DFT results

According to PBEsol at r2SCAN's lattice, the lanthanum-hydrogen pair (La_Zr–H_i) in HfZrO4 [Pc] (polar orthorhombic phase, Hf and Zr in alternate (001) planes, charge -2, C1 symmetry, local vibrational mode: the 3rd highest of 3) has a harmonic frequency calculated in the 96-atom host supercell with one k-point of 1082 1/cm.
According to HSE06 on r2SCAN geometries, an O atom (neighbours Ga at 1.80 Å (which has 4 O), Zn at 1.91 Å (4 O), Zn at 1.92 Å (5 O); 3.78 Å from the defect) at an O vacancy (charge 0; the missing O was bonded to 2 Ga and 1 Zn; nearest metals Ga at 1.0 Å, Ga at 2.0 Å, Zn at 2.4 Å, Zn at 3.1 Å and Zn at 3.6 Å) in amorphous In-Ga-Zn-O (In:Ga:Zn = 1:3:6) (remark: such values missed their lab check; a learned potential made the glass) has a ¹⁷O quadrupolar coupling constant C_Q of 5.08 MHz and a quadrupolar asymmetry parameter η_Q of 0.63.
At the r2SCAN+rVV10 level, the etch step (*O)2Si(OH)2 + HF(g) + NH3(g) → (*O)SiF(OH)2 + *OH + NH3(g) (HF breaking the Si-O back bond, with NH3 as the proton's relay) on hydroxylated α-quartz SiO2(0001) with 9.7 geminal silanols per nm² (1.44 nm^2 surface supercell) (remark: not checked against measurements; a proton is already shared or passed in the adsorbed state) shows a combined adsorption energy of the two reactant molecules before reaction (negative = exothermic) of -1.43 eV.
At the PBEsol on HSE06 geometries level, a Si dangling bond (backed by three Si, a model of the Pb1 centre) with added F (charge 0; at the interface; nearest its centre are F at 0.8 Å, Si at 0.8 Å and Si at 2.7 Å) in a stack of nitrided SiO2 film on the Si(001) substrate (remark: atoms' shifts narrowly missed their lab check; one small model of the interface) shows a defect-induced initial-state O 1s CLS of a single atom at 3.8 Å from the centre of the defect of 0.00 eV, a defect-induced initial-state Si 2p CLS of a single atom at 3.8 Å from the centre of the defect of 0.01 eV, a defect-induced initial-state O 1s CLS of a single atom at 3.9 Å from the centre of the defect of 0.03 eV, a change in O 1s binding energy on introducing the defect (initial-state model, single atom, lower in value of 2 kinds of site 4.0 Å from the defect centre) of -0.08 eV, a defect-induced O 1s XPS binding energy shift in the initial-state approximation for the one atom of the higher-valued of 2 types located 4.0 Å from the center of the defect of -0.01 eV and a change in Si 2p binding energy on introducing the defect (initial-state model, single atom, lower in value of 2 kinds of site 4.1 Å from the defect centre) of -0.06 eV.
At the r2SCAN ΔSCF on r2SCAN+rVV10 geometries level, an N atom (in C6H19AlN3; bonded to H, 2 C and Al; donating an H bond to O) of reacted Al(NMe2)3 (turned into C6H19AlN3 (with H from the slab, on Hf and O)) on non-crystalline HfO2 carrying 6.7 OH per nm² of surface (coverage = 0.84/nm2) (remark: not checked against measurements; one small patch, and a learned potential made the glass; other products may be lower) shows a shift in nitrogen 1s binding energy from that of N bonded to 2 C and Al in vapor-phase tris(dimethylamino)aluminum (TDMAA) of 1.86 eV, an initial-state part of the N 1s shift (relative to N bonded to 2 C and Al in gaseous Al(NMe2)3) of 2.51 eV and a final-state (screening) part of the N 1s shift (relative to N bonded to 2 C and Al in gaseous Al(NMe2)3) of -0.65 eV.
At the HISS level, an O vacancy near the interface of amorphous HfO2 on single-layer WSe2 (3-coordinated site (all Hf) in amorphous HfO2, 6.3 Å away from interface 1) (remark: one site in one model; one charge is only metastable; the same calculation in HSE06 missed its lab check) shows a (+1/0) charge transition level above the VBM of monolayer WSe2 of 2.21 eV.
At the r2SCAN level, an O atom (bonded to 3 Ga; 3.51 Å from the defect) at an O vacancy (charge +2; the missing O was bonded to 3 Ga; nearest metals Ga at 1.9 Å, Ga at 1.9 Å, Ga at 2.1 Å, Ga at 3.2 Å and Zn at 3.5 Å) in amorphous oxide of Ga and Zn in the atomic ratio 2:1 (remark: not checked against measurements; a learned potential made the glass; includes a lasting rearrangement of the glass; without the cell's charged background, about 0.2 eV higher per unit of positive charge; with the core hole its sign may differ) shows an initial-state O 1s binding energy relative to the average for oxygen in the defect-free film of -0.36 eV and an initial-state O 1s core-level shift (CLS) from the same atom's binding energy in the pristine structure of -0.73 eV.
At the PBEsol on rescaled r2SCAN geometries level, Ar at a vacancy trap on the Si sublattice of Mo3Si [Pm-3n] (remark: not checked against measurements; the small cell strains the interstitial, raising its energy) shows a log10 of the vacancy concentration per host atom required to trap 50% of the Ar at 100 °C of -91.5, a log10 of the vacancy concentration per host atom required to trap 50% of the Ar at 400 °C of -51.3 and a log10 of the vacancy concentration per host atom required to trap 50% of the Ar at 800 °C of -32.7.